First-principles data

According to PET-OMat-S (machine-learned potential), tetragonal PbCdSe₂ (P4/mmm) has an isotropic shear modulus μ (Hill approximation) of 25.11 GPa, a VRH Young's modulus of 64.16 GPa, an elastic stiffness c11 of 80.48 GPa, an elastic stiffness c12 of 45.98 GPa, an elastic stiffness c13 of 18.10 GPa and an elastic stiffness c33 of 107.5 GPa.
At the PET-MAD-S 1.6 (machine-learned potential) level, monoclinic Sc₄SeS₄ (C2/m) shows an isotropic shear modulus μ (Hill approximation) of 47.69 GPa, a VRH Young's modulus of 115.9 GPa, a Hill-averaged Poisson ratio of 0.215, a longitudinal sound velocity vl (polycrystalline) of 6.130 km/s, an isotropic aggregate VS of 3.694 km/s and a θD from the mean sound velocity of 444.8 K.
According to r²SCAN, cubic Ba₂UCdO₆ (Fm3̄m) has an isotropic shear modulus μ (Hill approximation) of 49.30 GPa, a VRH Young's modulus of 129.4 GPa, a Hill-averaged Poisson ratio of 0.312, a longitudinal sound velocity vl (polycrystalline) of 4.939 km/s and an isotropic aggregate VS of 2.582 km/s.
According to PET-OMat-S (machine-learned potential), Li2Lu2Pd2SiGe (R3m) has an isotropic shear modulus μ (Hill approximation) of 42.22 GPa, a VRH Young's modulus of 110.6 GPa, an elastic stiffness c11 of 165.0 GPa, an elastic stiffness c12 of 68.97 GPa, an elastic stiffness c13 of 56.89 GPa and an elastic stiffness c33 of 176.8 GPa.
According to PET-OMat-S (machine-learned potential), trigonal V₂Cr₄C₃N₃ (P3m1) has an isotropic shear modulus μ (Hill approximation) of 255.0 GPa, a VRH Young's modulus of 616.2 GPa, an elastic stiffness c11 of 659.4 GPa, an elastic stiffness c12 of 159.6 GPa, an elastic stiffness c13 of 170.1 GPa and an elastic stiffness c33 of 877.9 GPa.
According to PET-OMat-S (machine-learned potential), orthorhombic Ta₃Pd (Cmcm) has an isotropic shear modulus μ (Hill approximation) of 50.25 GPa, a VRH Young's modulus of 138.6 GPa, a Hill-averaged Poisson ratio of 0.379, a longitudinal sound velocity vl (polycrystalline) of 4.088 km/s, an isotropic aggregate VS of 1.805 km/s and a θD from the mean sound velocity of 233.7 K.
At the PET-MAD-S 1.6 (machine-learned potential) level, orthorhombic RhPS (Pmn2₁) shows an isotropic shear modulus μ (Hill approximation) of 85.79 GPa, a VRH Young's modulus of 217.4 GPa, a Hill-averaged Poisson ratio of 0.267, a longitudinal sound velocity vl (polycrystalline) of 6.773 km/s, an isotropic aggregate VS of 3.817 km/s and a θD from the mean sound velocity of 506.0 K.
At the GFN1-xTB (tight binding) level, SnGe2 (C2221) (remark: doubtful: it relaxed to a cell whose proportions differ from the given one's by over 8%) shows an isotropic shear modulus μ (Hill approximation) of 24.87 GPa, a VRH Young's modulus of 66.90 GPa, a Hill-averaged Poisson ratio of 0.345, an empirically estimated Vickers hardness of 3.756 GPa, a longitudinal sound velocity vl (polycrystalline) of 3.949 km/s and an isotropic aggregate VS of 1.922 km/s.
At the PBEsol level, UPt4Cu (F-43m) shows an isotropic shear modulus μ (Hill approximation) of 101.9 GPa, a VRH Young's modulus of 265.8 GPa, an elastic stiffness c11 of 328.3 GPa, an elastic stiffness c12 of 176.4 GPa, an elastic stiffness c44 of 124.0 GPa and a Hill-averaged Poisson ratio of 0.305.
At the rVV10 level, rhombohedral C₆H₁₈B₃Cl₆N₃Ge₃ (R3c) shows an isotropic shear modulus μ (Hill approximation) of 6.09 GPa, a VRH Young's modulus of 15.81 GPa, an elastic stiffness c11 of 26.21 GPa, an elastic stiffness c12 of 10.74 GPa and an elastic stiffness c13 of 7.65 GPa.
According to PBEsol, tetragonal Mg₂AgAlSe₄ (I4̄2m) has an isotropic shear modulus μ (Hill approximation) of 16.22 GPa, a VRH Young's modulus of 44.22 GPa, an elastic stiffness c11 of 68.27 GPa, an elastic stiffness c12 of 48.33 GPa and an elastic stiffness c13 of 47.07 GPa.
According to PET-OMat-S (machine-learned potential), orthorhombic Cr₃Fe (Cmcm) has an isotropic shear modulus μ (Hill approximation) of 93.83 GPa, a VRH Young's modulus of 240.2 GPa, a Hill-averaged Poisson ratio of 0.280, a longitudinal sound velocity vl (polycrystalline) of 6.317 km/s, an isotropic aggregate VS of 3.493 km/s and a θD from the mean sound velocity of 514.3 K.